Relaxed structures from a DFT study of Hf on Al's site next to S on N's site in AlN (P63mc)

They can include metastable forms and reference structures, such as a clean host or a free molecule. Learned potentials proposed many of the starting structures, and made any amorphous part.

A periodic cell (Al149HfN149S, charge +2), relaxed in HSE06:
300
Lattice="15.5237 0 0 -7.7618 13.4439 0 0 0 14.9044" pbc="T T T"
N -0.001 1.793 1.895
N 3.104 1.797 1.892
N 6.21 1.793 1.895
N 9.287 1.848 1.895
N 12.445 1.848 1.895
N -1.536 4.496 1.892
N 1.556 4.48 1.892
N 4.653 4.48 1.892
N 7.745 4.496 1.892
N 10.866 4.488 1.897
N -0.005 7.15 1.892
N 6.213 7.15 1.892
N -3.104 7.17 1.893
N 3.104 7.171 1.895
N 9.313 7.17 1.893
N 1.518 9.809 1.895
N 4.691 9.809 1.895
N -4.658 9.861 1.893
N -1.558 9.857 1.897
N 7.766 9.857 1.897
N -0.061 12.544 1.895
S 3.104 12.548 1.854
N 6.27 12.544 1.895
N -6.189 12.555 1.892
N -3.126 12.555 1.892
Al 1.559 0.902 2.481
Al 4.65 0.902 2.481
Al 7.75 0.904 2.497
Al 13.983 0.904 2.497
Al 0.007 3.589 2.481
Al 3.104 3.586 2.481
Al 6.201 3.589 2.481
Al 9.288 3.643 2.491
Al 12.445 3.643 2.491
Al -1.555 6.276 2.486
Al 1.553 6.266 2.481
Al 4.656 6.266 2.481
Al 7.764 6.276 2.486
Al 10.866 6.285 2.482
Al -0.037 8.912 2.491
Al 3.104 8.95 2.497
Al 6.245 8.912 2.491
Al -3.114 8.958 2.482
Al 9.323 8.958 2.482
Al -4.658 11.649 2.486
Al -1.615 11.646 2.491
Al 7.824 11.646 2.491
Al 10.866 1.202 2.594
Al 1.288 11.5 2.594
Al 4.921 11.5 2.594
N 1.552 0.897 4.377
N 4.656 0.897 4.377
N 7.766 0.894 4.393
N 10.866 0.926 4.427
N 13.966 0.894 4.393
N 0 3.586 4.377
N 3.104 3.586 4.377
N 6.209 3.586 4.377
N 9.312 3.589 4.386
N 12.42 3.589 4.386
N -1.554 6.276 4.38
N 1.552 6.274 4.377
N 4.657 6.274 4.377
N 7.763 6.276 4.38
N 10.866 6.276 4.377
N -3.107 8.963 4.377
N -0.002 8.96 4.386
N 3.104 8.969 4.393
N 6.211 8.96 4.386
N 9.315 8.963 4.377
N 1.527 11.637 4.427
N 4.682 11.637 4.427
N -4.658 11.65 4.38
N -1.556 11.652 4.386
N 7.765 11.652 4.386
Al 0.008 1.798 4.967
Al 3.104 1.796 4.965
Al 6.2 1.798 4.967
Al 9.295 1.811 5.01
Al 12.438 1.811 5.01
Al -1.545 4.487 4.971
Al 1.554 4.481 4.965
Al 4.654 4.481 4.965
Al 7.754 4.487 4.971
Al 10.866 4.491 4.972
Al -3.106 7.172 4.968
Al -0.001 7.162 4.971
Al 3.104 7.161 4.967
Al 6.21 7.162 4.971
Al 9.315 7.172 4.968
Al 1.547 9.834 5.01
Al 4.662 9.834 5.01
Al -4.658 9.858 4.968
Al -1.561 9.855 4.972
Al 7.769 9.855 4.972
Al 3.104 12.548 4.979
Al -6.202 12.552 4.971
Al -3.113 12.552 4.971
Al -0.025 12.556 5.01
Al 6.234 12.556 5.01
N 0.003 1.795 6.861
N 3.104 1.794 6.86
N 6.206 1.795 6.861
N 9.313 1.795 6.896
N 12.419 1.795 6.896
N -1.55 4.482 6.863
N 1.553 4.482 6.86
N 4.656 4.482 6.86
N 7.759 4.483 6.863
N 10.866 4.485 6.863
N -3.105 7.171 6.862
N 0.001 7.168 6.863
N 3.104 7.167 6.861
N 6.208 7.168 6.863
N 9.314 7.171 6.862
N -4.658 9.859 6.862
N -1.555 9.858 6.863
N 1.551 9.858 6.896
N 4.658 9.858 6.896
N 7.764 9.858 6.863
N -0.002 12.548 6.896
N 3.104 12.548 6.882
N 6.211 12.548 6.896
N -6.208 12.55 6.863
N -3.107 12.55 6.863
Al 1.556 0.899 7.449
Al 4.653 0.899 7.449
Al 0.004 3.588 7.449
Al 3.104 3.586 7.448
Al 6.205 3.588 7.449
Al -1.554 6.276 7.448
Al 1.552 6.27 7.449
Al 4.657 6.27 7.449
Al 7.763 6.276 7.448
Al 10.866 6.279 7.45
Al -3.109 8.961 7.45
Al 9.318 8.961 7.45
Al -4.658 11.65 7.448
Al 7.747 0.905 7.458
Al 10.866 0.898 7.475
Al 13.985 0.905 7.458
Al 9.312 3.601 7.453
Al 12.42 3.601 7.453
Al 3.104 8.947 7.458
Al -0.013 8.954 7.453
Al 6.222 8.954 7.453
Al -1.567 11.646 7.453
Al 7.776 11.646 7.453
Al 1.552 11.652 7.475
Al 4.657 11.652 7.475
N 1.554 0.898 9.345
N 4.654 0.898 9.345
N 7.749 0.904 9.346
N 13.983 0.904 9.346
N 0.001 3.587 9.345
N 3.104 3.586 9.344
N 6.207 3.587 9.345
N 9.313 3.599 9.344
N 12.419 3.599 9.344
N -1.555 6.276 9.342
N 1.552 6.272 9.345
N 4.657 6.272 9.345
N 7.764 6.276 9.342
N 10.866 6.278 9.345
N 3.104 8.949 9.346
N -3.108 8.962 9.345
N -0.011 8.957 9.344
N 6.22 8.957 9.344
N 9.316 8.962 9.345
N -4.658 11.65 9.342
N -1.564 11.646 9.344
N 7.773 11.646 9.344
N 10.866 0.891 9.4
N 1.557 11.655 9.4
N 4.652 11.655 9.4
Al 0.013 1.801 9.934
Al 3.104 1.796 9.931
Al 6.196 1.801 9.934
Al 9.288 1.815 9.908
Al 12.445 1.815 9.908
Al -1.546 4.489 9.927
Al 1.554 4.481 9.931
Al 4.654 4.481 9.931
Al 7.755 4.489 9.927
Al 10.866 4.492 9.93
Al -3.106 7.171 9.929
Al -0.003 7.162 9.927
Al 3.104 7.155 9.934
Al 6.212 7.162 9.927
Al 9.315 7.171 9.929
Al 1.546 9.826 9.908
Al 4.663 9.826 9.908
Al -4.658 9.859 9.929
Al -1.561 9.855 9.93
Al 7.77 9.855 9.93
Al -6.201 12.551 9.927
Al -3.114 12.551 9.927
Al -0.033 12.56 9.908
Al 6.241 12.56 9.908
Al 3.104 12.548 9.964
N 0.009 1.799 11.833
N 3.104 1.796 11.828
N 6.2 1.799 11.833
N 9.276 1.826 11.801
N 12.456 1.826 11.801
N -1.541 4.49 11.823
N 1.555 4.48 11.828
N 4.654 4.481 11.828
N 7.75 4.49 11.823
N 10.866 4.485 11.83
N -3.105 7.171 11.827
N -0.001 7.157 11.823
N 3.104 7.16 11.833
N 6.21 7.157 11.823
N 9.314 7.171 11.827
N 1.542 9.811 11.801
N 4.667 9.811 11.801
N -4.658 9.86 11.827
N -1.555 9.858 11.83
N 7.764 9.858 11.83
N -6.198 12.554 11.823
N -3.117 12.554 11.823
N -0.048 12.564 11.801
N 6.257 12.564 11.801
N 3.104 12.548 12.013
Al 10.866 1.057 12.301
Al 1.414 11.572 12.301
Al 4.795 11.572 12.301
Al 1.56 0.9 12.414
Al 4.649 0.9 12.414
Al 7.743 0.908 12.406
Al 13.99 0.908 12.406
Al 0.006 3.591 12.414
Al 3.104 3.586 12.414
Al 6.203 3.591 12.414
Al 9.298 3.621 12.41
Al 12.434 3.621 12.41
Al -1.554 6.276 12.411
Al 1.55 6.266 12.414
Al 4.658 6.266 12.414
Al 7.763 6.276 12.411
Al 10.866 6.282 12.414
Al -0.023 8.932 12.41
Al 3.104 8.942 12.406
Al 6.232 8.932 12.41
Al -3.112 8.96 12.414
Al 9.32 8.96 12.414
Al -1.591 11.648 12.41
Al 7.8 11.648 12.41
Al -4.658 11.65 12.411
N 10.866 1.11 14.223
N 1.367 11.546 14.223
N 4.841 11.546 14.223
N 1.553 0.898 14.314
N 4.656 0.898 14.314
N 7.772 0.891 14.316
N 13.96 0.891 14.316
N 0.001 3.586 14.314
N 3.104 3.586 14.311
N 6.208 3.586 14.314
N 9.298 3.63 14.307
N 12.435 3.63 14.307
N -1.557 6.277 14.307
N 1.552 6.273 14.314
N 4.657 6.273 14.314
N 7.766 6.277 14.307
N 10.866 6.283 14.311
N -0.03 8.928 14.307
N 6.239 8.928 14.307
N -3.112 8.959 14.311
N 3.104 8.976 14.316
N 9.321 8.959 14.311
N -4.658 11.647 14.307
N -1.599 11.644 14.307
N 7.807 11.644 14.307
Hf 3.104 12.548 14.31
Al 0.009 1.799 14.901
Al 3.104 1.799 14.9
Al 6.199 1.799 14.901
Al 9.275 1.869 14.901
Al 12.457 1.869 14.901
Al -1.537 4.502 14.899
Al 1.557 4.479 14.9
Al 4.652 4.479 14.9
Al 7.746 4.502 14.899
Al 10.866 4.502 14.896
Al -0.01 7.147 14.899
Al 6.219 7.147 14.899
Al -3.106 7.172 14.897
Al 3.104 7.159 14.901
Al 9.315 7.172 14.897
Al -1.57 9.849 14.896
Al 1.505 9.788 14.901
Al 4.703 9.788 14.901
Al 7.779 9.849 14.896
Al -4.658 9.858 14.897
Al -0.085 12.544 14.901
Al 6.294 12.544 14.901
Al -6.185 12.552 14.899
Al -3.13 12.552 14.899

A periodic cell (Al149HfN149S, charge +1, net moment 1 μB), relaxed in HSE06:
300
Lattice="15.5237 0 0 -7.7618 13.4439 0 0 0 14.9044" pbc="T T T"
Al 1.511 9.817 -0.001
Al 4.697 9.817 0
N 0.002 1.795 1.897
N 3.104 1.799 1.894
N 6.207 1.795 1.897
N 9.284 1.847 1.904
N 12.448 1.847 1.904
N -1.537 4.496 1.894
N 1.556 4.482 1.894
N 4.652 4.482 1.894
N 7.745 4.496 1.894
N 10.866 4.487 1.899
N -0.006 7.148 1.895
N 6.215 7.148 1.895
N -3.105 7.169 1.895
N 3.104 7.174 1.895
N 9.313 7.169 1.895
N 1.512 9.806 1.902
N 4.697 9.806 1.902
N -4.658 9.861 1.894
N -1.561 9.856 1.898
N 7.769 9.856 1.898
N -0.066 12.544 1.901
S 3.104 12.549 1.861
N 6.274 12.544 1.901
N -6.188 12.556 1.895
N -3.128 12.556 1.895
Al 1.558 0.903 2.482
Al 4.65 0.903 2.482
Al 7.751 0.903 2.495
Al 13.981 0.903 2.495
Al 0.007 3.589 2.482
Al 3.104 3.587 2.482
Al 6.201 3.589 2.482
Al 9.288 3.636 2.489
Al 12.444 3.636 2.489
Al -1.555 6.274 2.486
Al 1.553 6.27 2.481
Al 4.655 6.27 2.481
Al 7.764 6.274 2.486
Al 10.866 6.282 2.482
Al -0.037 8.914 2.49
Al 6.245 8.914 2.49
Al -3.114 8.957 2.481
Al 3.104 8.958 2.493
Al 9.323 8.957 2.481
Al -4.658 11.649 2.487
Al -1.613 11.647 2.491
Al 7.821 11.647 2.491
Al 10.866 1.185 2.591
Al 1.302 11.505 2.588
Al 4.906 11.505 2.588
N 1.553 0.897 4.379
N 4.655 0.897 4.379
N 7.763 0.896 4.394
N 10.866 0.933 4.435
N 13.969 0.896 4.394
N 0 3.587 4.379
N 3.104 3.587 4.379
N 6.208 3.587 4.379
N 9.311 3.592 4.387
N 12.421 3.592 4.387
N -1.555 6.275 4.382
N 1.552 6.275 4.378
N 4.657 6.275 4.378
N 7.763 6.275 4.382
N 10.866 6.276 4.379
N -3.108 8.961 4.378
N -0.006 8.958 4.387
N 3.104 8.969 4.392
N 6.214 8.958 4.387
N 9.316 8.961 4.378
N -4.658 11.649 4.382
N 1.521 11.637 4.43
N 4.688 11.637 4.43
N -1.561 11.651 4.387
N 7.769 11.651 4.387
Al 0.008 1.798 4.967
Al 3.104 1.796 4.967
Al 6.201 1.798 4.967
Al 9.295 1.811 5.006
Al 12.437 1.811 5.006
Al -1.547 4.487 4.972
Al 1.554 4.482 4.966
Al 4.654 4.482 4.966
Al 7.755 4.487 4.972
Al 10.866 4.489 4.972
Al -3.107 7.171 4.969
Al -0.002 7.162 4.971
Al 3.104 7.164 4.966
Al 6.21 7.162 4.971
Al 9.315 7.171 4.969
Al 1.545 9.836 5.005
Al 4.663 9.836 5.005
Al -4.658 9.857 4.969
Al -1.562 9.855 4.971
Al 7.77 9.855 4.971
Al 3.104 12.55 4.967
Al -6.201 12.552 4.971
Al -3.114 12.552 4.971
Al -0.026 12.556 5.006
Al 6.235 12.556 5.006
N 0.005 1.796 6.861
N 3.104 1.795 6.862
N 6.204 1.796 6.861
N 9.31 1.796 6.891
N 12.422 1.796 6.891
N -1.55 4.482 6.865
N 1.553 4.482 6.862
N 4.655 4.482 6.862
N 7.759 4.482 6.865
N 10.866 4.484 6.864
N -3.106 7.17 6.864
N 0 7.167 6.864
N 3.104 7.166 6.859
N 6.209 7.167 6.864
N 9.314 7.17 6.864
N -4.658 9.859 6.863
N -1.557 9.857 6.863
N 1.549 9.856 6.891
N 4.659 9.856 6.891
N 7.765 9.857 6.862
N -0.006 12.549 6.892
N 3.104 12.547 6.869
N 6.214 12.549 6.892
N -6.207 12.551 6.863
N -3.109 12.551 6.863
Al 3.104 3.586 7.45
Al 1.555 0.899 7.451
Al 4.653 0.899 7.451
Al 7.748 0.906 7.456
Al 10.866 0.896 7.466
Al 13.984 0.906 7.456
Al 0.003 3.588 7.451
Al 6.205 3.588 7.451
Al 9.312 3.597 7.456
Al 12.42 3.597 7.456
Al -1.554 6.274 7.451
Al 1.552 6.271 7.45
Al 4.656 6.271 7.45
Al 7.763 6.274 7.451
Al 10.866 6.276 7.453
Al 3.104 8.949 7.454
Al -3.109 8.96 7.452
Al -0.013 8.955 7.452
Al 6.221 8.955 7.452
Al 9.317 8.96 7.452
Al -1.567 11.646 7.452
Al 7.775 11.646 7.452
Al -4.658 11.65 7.45
Al 1.553 11.653 7.467
Al 4.656 11.653 7.467
N 1.554 0.898 9.346
N 4.654 0.898 9.346
N 7.749 0.905 9.34
N 13.983 0.905 9.34
N 0.001 3.587 9.347
N 3.104 3.586 9.346
N 6.207 3.587 9.347
N 9.314 3.595 9.345
N 12.418 3.595 9.345
N -1.555 6.274 9.345
N 1.551 6.273 9.346
N 4.657 6.273 9.346
N 7.764 6.274 9.345
N 10.866 6.275 9.348
N 3.104 8.949 9.338
N -3.108 8.96 9.347
N -0.013 8.955 9.34
N 6.221 8.955 9.34
N 9.316 8.96 9.347
N -4.658 11.649 9.344
N -1.567 11.644 9.34
N 7.775 11.644 9.34
N 10.866 0.89 9.377
N 1.555 11.655 9.382
N 4.653 11.655 9.382
Al 0.009 1.799 9.936
Al 3.104 1.795 9.934
Al 6.199 1.799 9.936
Al 9.296 1.806 9.914
Al 12.436 1.806 9.914
Al -1.549 4.485 9.932
Al 1.553 4.482 9.934
Al 4.655 4.482 9.934
Al 7.757 4.485 9.932
Al 10.866 4.486 9.936
Al -3.106 7.169 9.934
Al -0.004 7.163 9.931
Al 3.104 7.16 9.935
Al 6.212 7.163 9.931
Al 9.315 7.169 9.934
Al 1.546 9.831 9.904
Al 4.662 9.831 9.904
Al -4.658 9.858 9.933
Al -1.56 9.855 9.933
Al 7.768 9.855 9.933
Al -6.203 12.55 9.93
Al -3.113 12.55 9.93
Al -0.03 12.559 9.903
Al 6.238 12.559 9.903
Al 3.104 12.549 9.972
N 0.008 1.798 11.834
N 3.104 1.797 11.83
N 6.2 1.798 11.834
N 9.282 1.815 11.8
N 12.45 1.815 11.8
N -1.545 4.486 11.826
N 1.554 4.482 11.831
N 4.654 4.482 11.831
N 7.753 4.486 11.826
N 10.866 4.48 11.833
N -3.106 7.169 11.83
N -0.003 7.158 11.826
N 3.104 7.164 11.833
N 6.212 7.158 11.826
N 9.314 7.169 11.83
N 1.539 9.81 11.789
N 4.669 9.81 11.789
N -4.658 9.859 11.83
N -1.556 9.858 11.832
N 7.764 9.857 11.832
N -6.197 12.554 11.824
N -3.118 12.554 11.824
N -0.052 12.565 11.786
N 6.26 12.565 11.786
N 3.104 12.544 11.954
Al 1.429 11.582 12.301
Al 4.78 11.582 12.301
Al 1.558 0.899 12.416
Al 4.651 0.899 12.416
Al 7.75 0.902 12.408
Al 13.982 0.902 12.408
Al 10.866 1.014 12.35
Al 0.004 3.59 12.417
Al 3.104 3.587 12.416
Al 6.204 3.59 12.417
Al 9.302 3.603 12.416
Al 12.43 3.603 12.416
Al -1.555 6.272 12.415
Al 1.551 6.271 12.416
Al 4.657 6.271 12.416
Al 7.763 6.272 12.415
Al 10.866 6.275 12.418
Al -0.016 8.939 12.416
Al 6.225 8.939 12.416
Al -3.11 8.959 12.417
Al 3.104 8.957 12.404
Al 9.318 8.959 12.417
Al -4.658 11.65 12.414
Al -1.584 11.651 12.412
Al 7.792 11.651 12.412
N 10.866 1.111 14.226
N 1.301 11.535 14.19
N 4.907 11.535 14.19
N 1.555 0.9 14.317
N 4.653 0.9 14.317
N 7.765 0.895 14.318
N 13.967 0.895 14.318
N 0.004 3.589 14.316
N 3.104 3.588 14.313
N 6.205 3.589 14.316
N 9.295 3.623 14.312
N 12.437 3.623 14.312
N -1.556 6.274 14.311
N 1.554 6.275 14.316
N 4.655 6.275 14.316
N 7.765 6.274 14.311
N 10.866 6.278 14.315
N -0.027 8.925 14.313
N 6.236 8.925 14.313
N -3.112 8.957 14.314
N 3.104 8.982 14.31
N 9.321 8.957 14.314
N -4.658 11.647 14.31
N -1.612 11.647 14.31
N 7.82 11.647 14.31
Hf 3.104 12.451 14.352
Al 0.005 1.799 14.901
Al 3.104 1.801 14.901
Al 6.203 1.799 14.901
Al 9.3 1.846 14.902
Al 12.432 1.846 14.902
Al -1.541 4.496 14.9
Al 1.557 4.483 14.901
Al 4.652 4.483 14.901
Al 7.749 4.496 14.9
Al 10.866 4.49 14.896
Al -3.106 7.168 14.898
Al -0.009 7.151 14.901
Al 3.104 7.172 14.899
Al 6.217 7.15 14.901
Al 9.315 7.168 14.898
Al -4.658 9.858 14.898
Al -1.566 9.852 14.895
Al 7.774 9.852 14.895
Al -0.088 12.545 14.899
Al 6.296 12.545 14.899
Al -6.183 12.553 14.901
Al -3.133 12.553 14.901

A periodic cell (Al149HfN149S, net moment 2 μB), relaxed in HSE06:
300
Lattice="15.5237 0 0 -7.7618 13.4439 0 0 0 14.9044" pbc="T T T"
Al 9.302 1.841 0.002
Al 12.429 1.841 0.002
Al 1.516 9.826 0.002
Al 4.692 9.826 0.002
Al -0.047 12.534 0.002
Al 6.256 12.535 0.002
S 3.104 12.548 1.837
N 0 1.794 1.899
N 3.104 1.798 1.896
N 6.208 1.794 1.898
N 9.285 1.853 1.91
N 12.446 1.853 1.91
N -1.536 4.498 1.898
N 1.556 4.48 1.896
N 4.652 4.48 1.896
N 7.744 4.498 1.898
N 10.866 4.491 1.9
N -0.006 7.148 1.898
N 6.214 7.148 1.898
N -3.104 7.17 1.897
N 3.104 7.17 1.898
N 9.313 7.17 1.897
N 1.514 9.805 1.91
N 4.694 9.805 1.91
N -4.658 9.861 1.897
N -1.561 9.855 1.9
N 7.769 9.855 1.9
N -0.066 12.543 1.91
N 6.275 12.543 1.91
N -6.188 12.556 1.898
N -3.127 12.556 1.898
Al 1.556 0.901 2.481
Al 4.653 0.901 2.481
Al 7.758 0.899 2.492
Al 13.974 0.899 2.492
Al 0.005 3.587 2.481
Al 3.104 3.586 2.483
Al 6.203 3.587 2.481
Al 9.291 3.635 2.489
Al 12.441 3.635 2.489
Al -1.555 6.276 2.487
Al 1.554 6.269 2.481
Al 4.655 6.269 2.481
Al 7.763 6.276 2.487
Al 10.866 6.283 2.481
Al -0.032 8.919 2.489
Al 6.24 8.919 2.489
Al -3.113 8.959 2.481
Al 3.104 8.96 2.492
Al 9.321 8.959 2.481
Al -1.607 11.647 2.489
Al 7.816 11.647 2.489
Al -4.658 11.65 2.487
Al 10.866 1.16 2.583
Al 1.324 11.521 2.583
Al 4.885 11.521 2.583
N 1.554 0.897 4.38
N 4.654 0.897 4.38
N 7.762 0.897 4.394
N 10.866 0.937 4.436
N 13.97 0.897 4.394
N 0.001 3.587 4.38
N 3.104 3.586 4.381
N 6.208 3.587 4.38
N 9.31 3.597 4.388
N 12.422 3.597 4.388
N -1.556 6.276 4.384
N 1.551 6.273 4.38
N 4.657 6.273 4.38
N 7.764 6.276 4.384
N 10.866 6.279 4.379
N -3.109 8.961 4.379
N -0.008 8.955 4.388
N 3.104 8.964 4.394
N 6.217 8.955 4.388
N 9.317 8.961 4.379
N -4.658 11.649 4.384
N -1.564 11.65 4.388
N 1.517 11.632 4.436
N 4.691 11.632 4.436
N 7.772 11.65 4.388
Al 0.006 1.797 4.966
Al 3.104 1.795 4.967
Al 6.202 1.797 4.966
Al 9.296 1.812 5
Al 12.436 1.812 5
Al -1.547 4.488 4.971
Al 1.553 4.481 4.967
Al 4.655 4.481 4.967
Al 7.755 4.488 4.971
Al 10.866 4.491 4.97
Al -3.107 7.172 4.969
Al -0.002 7.163 4.971
Al 3.104 7.163 4.966
Al 6.21 7.163 4.971
Al 9.315 7.172 4.969
Al 1.544 9.835 5
Al 4.664 9.835 5
Al -4.658 9.858 4.969
Al -1.561 9.855 4.97
Al 7.769 9.855 4.97
Al 3.104 12.548 4.953
Al -6.202 12.551 4.971
Al -3.113 12.551 4.971
Al -0.026 12.554 5
Al 6.234 12.555 5
N 0.006 1.797 6.859
N 3.104 1.795 6.863
N 6.202 1.797 6.859
N 9.308 1.799 6.885
N 12.424 1.799 6.885
N -1.549 4.484 6.864
N 1.553 4.481 6.863
N 4.655 4.481 6.863
N 7.757 4.484 6.864
N 10.866 4.487 6.863
N -3.106 7.171 6.865
N 0 7.166 6.864
N 3.104 7.163 6.859
N 6.209 7.166 6.864
N 9.314 7.171 6.865
N -4.658 9.859 6.865
N -1.558 9.857 6.863
N 1.549 9.852 6.885
N 4.659 9.852 6.885
N 7.766 9.857 6.863
N 3.104 12.548 6.857
N -6.206 12.551 6.864
N -3.109 12.551 6.864
N -0.009 12.55 6.885
N 6.217 12.55 6.885
Al 1.554 0.899 7.452
Al 4.654 0.899 7.452
Al 7.748 0.904 7.451
Al 10.866 0.895 7.455
Al 13.983 0.904 7.451
Al 0.002 3.587 7.452
Al 3.104 3.586 7.452
Al 6.206 3.587 7.452
Al 9.312 3.599 7.452
Al 12.419 3.599 7.452
Al -1.554 6.275 7.453
Al 1.552 6.271 7.452
Al 4.656 6.271 7.452
Al 7.762 6.275 7.453
Al 10.866 6.278 7.455
Al 3.104 8.949 7.451
Al -3.108 8.962 7.455
Al -0.011 8.956 7.452
Al 6.219 8.956 7.452
Al 9.316 8.962 7.455
Al -1.565 11.647 7.452
Al 7.773 11.647 7.452
Al -4.658 11.651 7.453
Al 1.553 11.653 7.455
Al 4.655 11.653 7.455
N 1.554 0.898 9.347
N 4.654 0.898 9.347
N 7.748 0.905 9.332
N 13.984 0.905 9.332
N 0.001 3.587 9.347
N 3.104 3.586 9.348
N 6.207 3.587 9.347
N 9.313 3.6 9.339
N 12.419 3.6 9.339
N -1.555 6.276 9.346
N 1.551 6.273 9.347
N 4.657 6.273 9.347
N 7.763 6.276 9.346
N 10.866 6.277 9.35
N 3.104 8.948 9.332
N -3.108 8.962 9.35
N -0.013 8.956 9.339
N 6.221 8.956 9.339
N 9.316 8.962 9.35
N -1.565 11.645 9.339
N 7.774 11.645 9.339
N -4.658 11.65 9.346
N 10.866 0.894 9.36
N 1.554 11.654 9.36
N 4.654 11.654 9.36
Al 0.005 1.797 9.938
Al 3.104 1.794 9.937
Al 6.203 1.797 9.938
Al 9.296 1.806 9.904
Al 12.435 1.806 9.904
Al -1.55 4.485 9.934
Al 1.552 4.482 9.937
Al 4.656 4.482 9.937
Al 7.759 4.485 9.934
Al 10.866 4.486 9.937
Al -3.106 7.171 9.937
Al -0.002 7.167 9.934
Al 3.104 7.164 9.938
Al 6.21 7.167 9.934
Al 9.314 7.171 9.937
Al 1.549 9.838 9.904
Al 4.659 9.838 9.904
Al -4.658 9.859 9.937
Al -1.556 9.858 9.937
Al 7.764 9.858 9.937
Al -6.206 12.549 9.934
Al -3.109 12.549 9.934
Al -0.02 12.557 9.904
Al 6.229 12.557 9.904
Al 3.104 12.548 9.965
N 0.006 1.797 11.834
N 3.104 1.795 11.832
N 6.203 1.797 11.834
N 9.278 1.823 11.781
N 12.454 1.823 11.781
N -1.545 4.488 11.827
N 1.553 4.481 11.832
N 4.655 4.481 11.832
N 7.753 4.488 11.827
N 10.866 4.482 11.834
N -3.106 7.171 11.833
N -0.002 7.161 11.827
N 3.104 7.164 11.834
N 6.21 7.161 11.827
N 9.314 7.171 11.833
N 1.544 9.814 11.781
N 4.664 9.814 11.781
N -4.658 9.86 11.833
N -1.553 9.86 11.834
N 7.761 9.86 11.834
N -6.201 12.552 11.827
N -3.115 12.552 11.827
N -0.044 12.565 11.781
N 6.252 12.565 11.781
N 3.104 12.549 11.9
Al 10.866 1.012 12.329
Al 1.452 11.594 12.329
Al 4.756 11.595 12.329
Al 1.554 0.898 12.419
Al 4.654 0.898 12.419
Al 7.761 0.897 12.408
Al 13.971 0.897 12.408
Al 0.001 3.587 12.419
Al 3.104 3.586 12.418
Al 6.207 3.587 12.419
Al 9.303 3.598 12.421
Al 12.429 3.598 12.42
Al -1.553 6.275 12.418
Al 1.551 6.272 12.419
Al 4.657 6.272 12.419
Al 7.761 6.275 12.418
Al 10.866 6.276 12.421
Al -0.006 8.948 12.42
Al 6.214 8.948 12.42
Al -3.106 8.963 12.421
Al 3.104 8.963 12.408
Al 9.315 8.963 12.421
Al -4.658 11.652 12.418
Al -1.569 11.655 12.42
Al 7.777 11.655 12.42
N 10.866 1.197 14.183
N 1.292 11.502 14.183
N 4.916 11.502 14.184
N 1.555 0.901 14.319
N 4.653 0.901 14.319
N 7.765 0.895 14.315
N 13.966 0.895 14.315
N 0.004 3.587 14.319
N 3.104 3.586 14.315
N 6.204 3.587 14.319
N 9.287 3.631 14.316
N 12.445 3.631 14.316
N -1.555 6.276 14.314
N 1.554 6.27 14.319
N 4.655 6.27 14.319
N 7.763 6.276 14.314
N 10.866 6.28 14.318
N -0.026 8.918 14.316
N 6.234 8.918 14.316
N -3.11 8.961 14.318
N 3.104 8.968 14.315
N 9.318 8.961 14.318
N -4.658 11.65 14.314
N -1.605 11.653 14.316
N 7.814 11.653 14.316
Hf 3.104 12.549 14.348
Al -0.001 1.793 14.9
Al 3.104 1.798 14.902
Al 6.209 1.793 14.9
Al -1.539 4.497 14.903
Al 1.556 4.48 14.902
Al 4.652 4.48 14.902
Al 7.747 4.497 14.903
Al 10.866 4.485 14.895
Al -3.105 7.171 14.899
Al -0.007 7.151 14.903
Al 3.104 7.171 14.9
Al 6.215 7.151 14.903
Al 9.313 7.171 14.899
Al -4.658 9.86 14.899
Al -1.556 9.858 14.895
Al 7.764 9.858 14.895
Al -6.19 12.553 14.903
Al -3.125 12.553 14.903
